Calculated properties

gaseous W(CO)5(py), name: pentacarbonyl(pyridine)tungsten
functional: G0W0@ωB97X-D3(BJ)//ωB97X-D3(BJ)
remark: not checked against measurements
vertical ionization energy from occupied level 7 (counted from the HOMO, degenerate levels as one): 13.3 eV
vertical ionization energy from occupied level 8 (counted from the HOMO, degenerate levels as one): 13.9 eV
vertical ionization energy from occupied level 9 (counted from the HOMO, degenerate levels as one): 13.9 eV
vertical ionization energy from occupied level 10 (counted from the HOMO, degenerate levels as one): 14.3 eV
vertical ionization energy from occupied level 11 (counted from the HOMO, degenerate levels as one): 14.9 eV
vertical ionization energy from occupied level 12 (counted from the HOMO, degenerate levels as one): 14.9 eV